Calculated properties

Calculations on the strontium aluminum oxide Sr3AlO (#221) with r2SCAN yield a Poisson's ratio ν_H in the Hill approximation of 0.301, a speed of sound (longitudinal, polycrystalline) of 4.365 km s⁻¹, a v_t (polycrystal) of 2.329 km s⁻¹ and a Θ_D (elastic) of 256.0 K.
Calculations on the erbium bismuth sulfide Er2BiS2 (#139) with r2SCAN yield a theoretical bandgap energy of 0.0 eV.
Calculations on the Ca-Cu compound Ca2Cu3 (#164) with LDA yield an electronic density of states near the Fermi level (within about 0.2 eV) of 0.559 states/eV per atom.
With PET-OMAD-S (machine-learned potential), we obtain for the copper hafnium sulfide Cu2HfS3 (#12) a bulk modulus of 57 GPa.
Calculations on Zn2GaAl (C2/m) (at 16 GPa) with HSE06 (remark: without LO-TO splitting) yield a maximum zone-center phonon frequency (no LO-TO splitting) of 323 1/cm.
With PBEsol+SOC, we obtain for CrF4 (P21/c) a magnetic moment of 0.4 μB per atom.
Calculations on ZrVSe2Te2 (#10) with r2SCAN+rVV10+SOC yield a magnetic moment of 0.2 μB per atom.
Calculations on Cu2SiO4 (I-42d) with r2SCAN+D4 yield an electronic density of states near the Fermi level (within about 0.4 eV) of 0.389 states/eV per atom, a degree of spin polarisation around E_F of -80.72 % and a maximum local spin moment of 0.699 μB.